With DFT-HSE06, we obtain for holes in TbAs (space group Fm-3m) a highest power factor normalised by the relaxation time at 300 K of 1.7 ×10¹⁰ W/(m K² s), a highest power factor normalised by the relaxation time at 600 K of 5.4 ×10¹⁰ W/(m K² s) and a highest power factor normalised by the relaxation time at 900 K of 10 ×10¹⁰ W/(m K² s).
With r²SCAN with spin–orbit coupling, we obtain for n-type carriers in BPSe4 (space group I-4, tetragonal) a highest power factor normalised by the relaxation time at 300 K of 4.5 ×10¹⁰ W/(m K² s), a highest power factor normalised by the relaxation time at 600 K of 12 ×10¹⁰ W/(m K² s) and a highest power factor normalised by the relaxation time at 900 K of 19 ×10¹⁰ W/(m K² s).
With HSE06 with spin–orbit coupling, we obtain for holes in mercury zinc selenide HgZnSe2 (space group Pna2_1, orthorhombic) a highest power factor normalised by the relaxation time at 300 K of 5.1 ×10¹⁰ W/(m K² s), a highest power factor normalised by the relaxation time at 600 K of 15 ×10¹⁰ W/(m K² s) and a highest power factor normalised by the relaxation time at 900 K of 29 ×10¹⁰ W/(m K² s).
With HSE06 with spin–orbit coupling, we obtain for n-type carriers in SrSnSeS (space group Pmm2, orthorhombic) a peak relaxation-time-normalized power factor at 300 K with S at least 100 μV K⁻¹ in absolute value of 2.0 ×10¹⁰ W/(m K² s), a peak relaxation-time-normalized power factor at 600 K with S at least 100 μV K⁻¹ in absolute value of 7.2 ×10¹⁰ W/(m K² s) and a peak relaxation-time-normalized power factor at 900 K with S at least 100 μV K⁻¹ in absolute value of 18 ×10¹⁰ W/(m K² s).
With r²SCAN with spin–orbit coupling, we obtain for n-type carriers in barium yttrium gallium telluride Ba2YGaTe5 (space group Cmc2_1, orthorhombic) (remark: The undoped crystal's own electrons and holes change the coefficient by 10 μV/K or more up to 10¹⁸ per cm³ at 600 K and up to 10¹⁹ at 900 K, and the second set's often at heavier doping and lower temperature too. Those values hang on the gap, and on giving electrons and holes the same relaxation time. r2SCAN usually makes a gap too narrow. HSE06 gives these bands a gap of 0.82 eV) a peak relaxation-time-normalized power factor at 300 K with S at least 100 μV K⁻¹ in absolute value of 3.8 ×10¹⁰ W/(m K² s).
Calculations on holes in lithium tantalum oxide Li5TaO5 (space group C2/m, monoclinic) with HSE06 with spin–orbit coupling yield a highest power factor normalised by the relaxation time at 300 K of 31 ×10¹⁰ W/(m K² s), a highest power factor normalised by the relaxation time at 600 K of 55 ×10¹⁰ W/(m K² s) and a highest power factor normalised by the relaxation time at 900 K of 65 ×10¹⁰ W/(m K² s).
With r²SCAN with spin–orbit coupling, we obtain for n-type carriers in epsilon-HfH2 (remark: The undoped crystal's own electrons and holes change the coefficient by 10 μV/K or more up to 10²¹ per cm³ at 300 K, up to 10²¹ at 600 K and up to 10²¹ at 900 K, and the second set's often at heavier doping and lower temperature too. Those values hang on the overlap, and on giving electrons and holes the same relaxation time. r2SCAN can close a real gap. HSE06 gives these bands no gap) a highest power factor normalised by the relaxation time at 300 K of 0.85 ×10¹⁰ W/(m K² s), a highest power factor normalised by the relaxation time at 600 K of 4.9 ×10¹⁰ W/(m K² s) and a highest power factor normalised by the relaxation time at 900 K of 13 ×10¹⁰ W/(m K² s).
With r²SCAN with spin–orbit coupling, we obtain for holes in Ga3AsTeSe2 (space group Cm, monoclinic) (remark: The undoped crystal's own electrons and holes change the coefficient by 10 μV/K or more up to 10¹⁸ per cm³ at 600 K and up to 10¹⁹ at 900 K, and the second set's often at heavier doping and lower temperature too. Those values, of which some even have their sign reversed, hang on the gap, and on giving electrons and holes the same relaxation time. r2SCAN usually makes a gap too narrow. HSE06 gives these bands a gap of 0.85 eV) a highest power factor normalised by the relaxation time at 300 K of 6.4 ×10¹⁰ W/(m K² s), a highest power factor normalised by the relaxation time at 600 K of 16 ×10¹⁰ W/(m K² s) and a highest power factor normalised by the relaxation time at 900 K of 23 ×10¹⁰ W/(m K² s).
With r²SCAN with spin–orbit coupling, we obtain for holes in Sr6YGa(BO3)6 (space group R-3, rhombohedral) (remark: The holes are so heavy that they may hop rather than move in bands, which the calculation assumes) a highest power factor normalised by the relaxation time at 300 K of 5.6 ×10¹⁰ W/(m K² s), a highest power factor normalised by the relaxation time at 600 K of 6.0 ×10¹⁰ W/(m K² s) and a highest power factor normalised by the relaxation time at 900 K of 5.5 ×10¹⁰ W/(m K² s).
With r²SCAN with spin–orbit coupling, we obtain for holes in Ga(SO4)F (space group C2/c, monoclinic) a highest power factor normalised by the relaxation time at 300 K of 8.0 ×10¹⁰ W/(m K² s), a highest power factor normalised by the relaxation time at 600 K of 17 ×10¹⁰ W/(m K² s) and a highest power factor normalised by the relaxation time at 900 K of 21 ×10¹⁰ W/(m K² s).
Calculations on holes in Sn4GeSe5 (space group I4, tetragonal) with HSE06 with spin–orbit coupling yield a highest power factor normalised by the relaxation time at 300 K of 20 ×10¹⁰ W/(m K² s), a highest power factor normalised by the relaxation time at 600 K of 61 ×10¹⁰ W/(m K² s) and a highest power factor normalised by the relaxation time at 900 K of 100 ×10¹⁰ W/(m K² s).
With HSE06 with spin–orbit coupling, we obtain for n-type carriers in Bi2O2Se (space group C2/c, monoclinic) a highest power factor normalised by the relaxation time at 300 K of 5.6 ×10¹⁰ W/(m K² s), a highest power factor normalised by the relaxation time at 600 K of 15 ×10¹⁰ W/(m K² s) and a highest power factor normalised by the relaxation time at 900 K of 25 ×10¹⁰ W/(m K² s).
Calculations on n-type carriers in B1 AlN with r²SCAN with spin–orbit coupling yield a peak relaxation-time-normalized power factor at 600 K with S at least 100 μV K⁻¹ in absolute value of 25 ×10¹⁰ W/(m K² s).
With r²SCAN with spin–orbit coupling, we obtain for n-type carriers in barium gallium aluminum sulfide BaGaAlS4 (space group P4/nbm, tetragonal) a peak relaxation-time-normalized power factor at 600 K with S at least 100 μV K⁻¹ in absolute value of 7.8 ×10¹⁰ W/(m K² s) and a peak relaxation-time-normalized power factor at 900 K with S at least 100 μV K⁻¹ in absolute value of 17 ×10¹⁰ W/(m K² s).